Simulation summary

- Cu3Cr4Se8 (Imm2): HSE calculated band gap 0.00 eV